DFT results

The band of the O-H stretch of OH bonded to Hf (the 2nd highest in wavenumber of 3 such; one mode per cell) at the reacting site before the step Hf-O-H* + SiH(NMe2)3 → Hf-O-SiH(NMe2)2* + HNMe2 (earlier: HfCl4 binds at O-H and loses Cl as HCl, then H2O replaces the grafted group's Cl with OH, releasing HCl (three times)) on Q³ α-cristobalite SiO2(101) surface (4.9 SiOH nm⁻²) (1.6 nm² cell) was studied in r²SCAN+rVV10 (remark: not checked against measurements), where its IR band intensity per simulation cell (electric field along the surface normal) equals 0.3 km/mol.

The band of the N-H stretch of hydrogen-bonded NH bonded to two Si (one mode per cell) at the reacting site after the step N-H* + SiMe3(NMe2) → N-SiMe3* + HNMe2 on β-Si3N4(10-10) with 4.5 NH2/nm² and 4.5 NH/nm² (1.3 nm² cell) was studied in DFT (PBEsol) (remark: not checked against measurements; the product may have lower forms), where its IR band intensity per simulation cell (electric field along the surface normal) equals 1.7 km/mol.

Within rev-vdW-DF2, the band of the Si-H stretch of SiH bonded to Si (one mode per cell) at the reacting site after the step SiH2Cl* → SiH* + HCl(g) (at two bonded surface atoms (Si-SiH2Cl and Si-H)) on Si(110) slab with H atoms on the remaining surface sites (1.3 nm² cell) (remark: not checked against measurements; the product may have lower forms) is found to have an IR band intensity per simulation cell (electric field along the surface normal) of 7.6 km/mol.

The band of the Si-H stretch of SiH bonded to three Ru (one mode per cell) at the reacting site before the step SiH3* → SiH2* + H* (earlier: SiH4 dissociates at its bond to H) on clean Ru(0001) (1.0 nm² cell) was studied in DFT (PBEsol) (remark: not checked against measurements; other bonds also changed, which the equation doesn't show), where its IR band intensity per simulation cell (electric field along the surface normal) equals 24 km/mol.